Simulation summary

Within r2SCAN+rVV10, In5SnSb3Te (P1) is found to have a shear modulus of elasticity of 20 GPa and a tensile modulus of 52 GPa.
SbSiTe3 (R-3) was studied in PBEsol, where its shear modulus of elasticity equals 14 GPa and its tensile modulus equals 34 GPa.
cubic Sc₄Zn₃Ga (Im3̄m) was studied in r²SCAN, where its magnetic moment equals 0.0 μB per atom.
Within r²SCAN, the (312̄) monoclinic Ti₅CN₄ surface (C2/m) is found to have a workfunction of 3.0 eV.